First-principles data

CaTiO3 (calcium titanate) (P4mm), on the lattice of PbTiO3 by DFT (PBE) → mean nearest-neighbour (NN) spacing 1.973 Å, ⟨dNN⟩ (Ca site, 4-fold coordination) 2.355 Å
SrBiO2I (Cmcm), +1% biaxial strain in the (010) plane, other dimensions held by DFT (PBEsol) → mean nearest-neighbour (NN) spacing 2.543 Å, d_min(I–first shell) 3.538 Å, longest I bond length in the first coordination shell 4.514 Å
NbWS3Se (C2/m), +1.5% biaxial strain in the (100) plane, other dimensions held by PBE+D3(BJ) → mean nearest-neighbour (NN) spacing 2.450 Å, d_min(Se–first shell) 2.553 Å, longest Se bond length in the first coordination shell 2.584 Å
calcium zirconium tin carbide (Ca3Zr3Sn2C2) (P-4m2), on the lattice of Sr3Zr3Sn2C2 by DFT (PBEsol) → mean nearest-neighbour (NN) spacing 2.576 Å, ⟨dNN⟩ (Ca site, 2-fold coordination) 2.489 Å